Calculated properties

Q: What does DFT-r2SCAN give for BaO8P2Sb in P-3, #147?
A: The mean atomic spin moment of antimony including its induced spin density is 1 μB.

Task: estimate the r2SCAN+rVV10 result for Br2Cs2GeI2 in I4/mmm, #139.
Answer: V_zz(Br) 15.3 ×10²¹ V/m², EFG asymmetry (Br) 0.00, Br NQCC (absolute value) 114 MHz and highest nuclear quadrupole resonance frequency of bromine 57.0 MHz

Task: estimate the DFT-r2SCAN result for NbPtRhZn in I-4m2, #119.
Answer: volume-specific absorption cross-section σ_abs/V of a small sphere in H₂O (400–700 nm) 8.3 μm²/μm³ and volume-specific absorption cross-section σ_abs/V of a small sphere in H₂O (700–1350 nm) 4.2 μm²/μm³

Q: What does DFT-r2SCAN give for ScRuSbO6 in P42nm?
A: The antiferromagnetic-to-paramagnetic transition temperature is 5.3 K, the magnetic ordering temperature in the mean-field approximation is 13 K, the Weiss constant θ is -41 K, the spin-wave bandwidth is 5.1 meV, the largest spin-wave velocity is 1.9 km/s and the lowest magnon velocity is 1.4 km/s.

Q: What does DFT-r2SCAN give for O15Pb5TiZr4 in P1, #1?
A: The average Bader volume of Pb is 20.8 Å3, the average Bader volume of Zr is 10.1 Å3, the average Bader volume of Ti is 7.1 Å3 and the average Bader volume of O is 13.5 Å3.

Task: estimate the r2SCAN+U result for B2Fe2O5 in P1, #1.
Answer: average Bader volume of Fe 10.6 Å3, average Bader volume of B 1.5 Å3 and average Bader volume of O 14.1 Å3

Task: estimate the r2SCAN+U result for Rb2CrCl5·H2O in Pnma.
Answer: second-order elastic constant C11 26.2 GPa, second-order elastic constant C12 12.2 GPa, second-order elastic constant C13 9.0 GPa, second-order elastic constant C22 29.6 GPa, second-order elastic constant C23 15.2 GPa and second-order elastic constant C33 13.5 GPa

Q: What does DFT-r2SCAN give for La3Mg2Al in P-3m1?
A: The minimum lanthanum–aluminum bond distance d_min is 3.36 Å and the minimum lanthanum–magnesium bond distance d_min is 3.36 Å.

Task: estimate the r2SCAN shifted to the HSE06 gap result for Na8O14Ti5 in P-1, #2.
Answer: index of refraction at 14° to the b-axis for a wavelength of 589 nm 1.94, 589 nm refractive index for polarization 28° off the c-axis 1.95 and refractive index at 589 nm normal to the bc plane 1.96

Task: estimate the DFT-r2SCAN result for scheelite-type KO4Tc.
Answer: electron band mass 3.50 m_e

Q: What does DFT-r2SCAN give for Au4BaIn3 in P4/mmm, #123?
A: The V_zz(Ba) is -4.68 ×10²¹ V/m², the EFG asymmetry (Ba) is 0.00, the Ba NQCC (absolute value) is 26.7 MHz and the highest nuclear quadrupole resonance frequency of barium is 13.4 MHz.

Q: What does DFT-r2SCAN give for Mg2Sc3Zr2 in Cmmm, #65?
A: The product of resistivity and electron mean free path along the least favourable axis is 28.9 ×10⁻¹⁶ Ω m².

Q: What does r2SCAN+U give for NpO4U in R-3m, #166?
A: The absolute difference between majority- and minority-spin VBM energies is 2.46 eV and the E_CBM(opposite spin) − E_CBM is 0.88 eV.

Task: estimate the DFT-r2SCAN result for CuO4W in P-1, #2.
Answer: absolute local spin moment on Cu including SOC 0.67 μB

Task: estimate the r2SCAN+rVV10 result for C10H10O3 in P-1, #2.
Answer: electron occupation of the 2p subshell per carbon atom 2.7, occupied C 2p band center relative to the valence band maximum -5.33 eV, electron occupation of the 1s subshell per hydrogen atom 0.7, occupied H 1s band center relative to the valence band maximum -6.20 eV, electron occupation of the 2p subshell per oxygen atom 4.5 and occupied O 2p band center relative to the valence band maximum -4.70 eV

Task: estimate the DFT-r2SCAN result for AlCa4Sn3 in Pmm2, #25.
Answer: second-order elastic constant C11 88.2 GPa, second-order elastic constant C12 19.6 GPa, second-order elastic constant C13 24.3 GPa, second-order elastic constant C22 74.4 GPa, second-order elastic constant C23 20.1 GPa and second-order elastic constant C33 83.7 GPa